Computed values

A gain peak (mostly the antisymmetric deformation of CH3 bonded to C) in the infrared difference spectrum (after less before, reacting groups only, field normal to the surface, 20 cm-1 line width) of the step O-H* + Si(nPr)Cl3 → O-Si(nPr)Cl2* + HCl on (0001)-oriented α-Al<sub>2</sub>O<sub>3</sub> with a hydroxylated surface (15.3 bridging OH sites/nm²) (1.4 nm² cell) was studied in r²SCAN+rVV10 (remark: such values missed their lab check in r2SCAN+rVV10; the product may have lower forms), where its harmonic wavenumber equals 1486 cm-1.

The band of the rock of CH3 bonded to Si (mixed with the antisymmetric Si-C stretch of CH3 bonded to Si; motion of the slab's own bonds; the 3rd highest in wavenumber of 3 such; 2 modes per cell) at the reacting site before the step O-SiMe3* + SiH2Cl2 → O-SiH2Cl* + SiMe3Cl (earlier: SiMe3(NMe2) binds at O-H and loses NMe2 as HNMe2) on hydroxylated (101) face of α-cristobalite SiO<sub>2</sub> with 4.9 OH nm⁻² present as single silanols (1.6 nm² cell) was studied in r²SCAN+rVV10 (remark: such values missed their lab check in r2SCAN+rVV10; less sure, as it couples to atoms that were held), where its harmonic wavenumber (intensity-weighted mean) equals 665 cm-1 and its harmonic wavenumber with D in place of H equals 501 cm-1.

Within rev-vdW-DF2, the band of the bend of NH bonded to two Si (mixed with the wag of NH2 bonded to Si; torsion of NH2 bonded to Si; the lower in wavenumber of 2 such; one mode per cell) at the reacting site after the step Mo(CO)6 → Mo(CO)5* + CO on (0001) surface of β-Si<sub>3</sub>N<sub>4</sub> bearing 6.0 NH<sub>2</sub> and 6.0 NH per square nanometer (1.5 nm² cell) (remark: such values missed their lab check in r2SCAN+rVV10; the product may have lower forms; less sure, as it couples to atoms that were held) is found to have a harmonic wavenumber of 711 cm-1.

The band of the Hf-F stretch of F bonded to Hf and Mo (the higher in wavenumber of 2 such; 2 modes per cell) at the reacting site before the step O-MoF5* + H2O → O-MoF4(OH)* + HF (earlier: MoF6 binds at O-H and loses F as HF) on hydroxylated (-111) surface of monoclinic HfO<sub>2</sub> with 2.3 terminal OH/nm² and 2.3 bridging OH/nm² (1.3 nm² cell) was studied in r²SCAN+rVV10 (remark: such values missed their lab check in r2SCAN+rVV10; other bonds also changed, which the equation doesn't show; less sure, as it couples to atoms that were held), where its harmonic wavenumber (intensity-weighted mean) equals 470 cm-1 and its harmonic wavenumber with D in place of H equals 467 cm-1.

The band of the C-H stretch of CH3 bonded to N (the 3rd highest in wavenumber of 4 such; 3 modes per cell) at the reacting site after the step Ti(NMe2)4 → Ti(NMe2)3* + NMe2* on bare Ru(0001) (1.0 nm² cell) was studied in rev-vdW-DF2 (remark: such values missed their lab check in r2SCAN+rVV10; the product may have lower forms), where its harmonic wavenumber (intensity-weighted mean) equals 2770 cm-1.

Within r²SCAN+rVV10, the band of the bend of SiH bonded to three Si (8 modes per cell) beside the reacting site before the step GeCl4(g) → GeCl3* + Cl* (at two bonded surface atoms (bare Si and bare Si)) on otherwise H-covered Si(110) (1.3 nm² cell) is found to have a harmonic wavenumber (intensity-weighted mean) of 626 cm-1 and a harmonic wavenumber with D in place of H of 467 cm-1.

Within PBEsol, the band of the O-H stretch of weakly hydrogen-bonded OH bonded to Ga and In (one mode per cell) at the reacting site before the step O-H* + O-SiH3* → (O)2SiH2* + H2 (earlier: SiH3(NiPr2) binds at O-H and loses NiPr2 as HNiPr2) on amorphous InGaZnO<sub>4</sub> with a surface OH density of 6.9 nm⁻² (1.2 nm² cell) (remark: such values missed their lab check in r2SCAN+rVV10; one small patch, and a learned potential made the glass) is found to have a harmonic wavenumber of 3514 cm-1.

Within r2SCAN, a Si-for-Y substitution paired with H at an interstitial site in cubic yttrium oxide (charge +2, C1 symmetry, local vibrational mode: the highest of 7, mainly a stretch of O-H) (remark: rough, as the stretch pulls hard on its neighbours) is found to have a harmonic wavenumber of 3299 cm-1, a harmonic wavenumber (D in place of the defect's H) of 2400 cm-1 and a harmonic wavenumber (¹⁸O in place of ¹⁶O at an O 0.99 Å from the defect's H) of 3288 cm-1.

The band of the Si-O stretch of OH bonded to Si (the higher in wavenumber of 2 such; one mode per cell) at the reacting site before the step O-H* + Hf(NMe2)4 → O-Hf(NMe2)3* + HNMe2 on 4H-SiC(0001) with one Si–OH bond at every outermost Si atom (1.0 nm² cell) was studied in r²SCAN+rVV10 (remark: an idealized termination), where its harmonic wavenumber equals 911 cm-1 and its harmonic wavenumber with D in place of H equals 908 cm-1.

Within r²SCAN+rVV10, the band of the in-plane vibration of H bonded to three Mo (the lower in wavenumber of 2 such; one mode per cell) at the reacting site after the step H2O → OH* + H* (H2O dissociates at a bond to H) on bare molybdenum (110) substrate (1.1 nm² cell) (remark: such values missed their lab check in r2SCAN+rVV10; the product may have lower forms) is found to have a harmonic wavenumber of 735 cm-1 and a harmonic wavenumber with D in place of H of 522 cm-1.

The band of the P-Si stretch of Si bonded to three C and P (one mode per cell) at the reacting site after the step SiMe3(NMe2) → SiMe3* + NMe2* on clean InP(110) slab (1.5 nm² cell) was studied in r²SCAN+rVV10 (remark: the product may have lower forms), where its harmonic wavenumber equals 430 cm-1 and its harmonic wavenumber with D in place of H equals 417 cm-1.

Within PBEsol, the band of the symmetric Si-C stretch of CH3 bonded to Si (one mode per cell) at the reacting site after the step O-H* + SiMe3(NMe2) → O-SiMe3* + HNMe2 on (0001)-oriented hexagonal La<sub>2</sub>O<sub>3</sub> with a hydroxylated surface (OH coverage: 10.0 nm⁻²) (1.2 nm² cell) (remark: such values missed their lab check in r2SCAN+rVV10; one of several forms of this termination; the product may have lower forms) is found to have a harmonic wavenumber of 597 cm-1.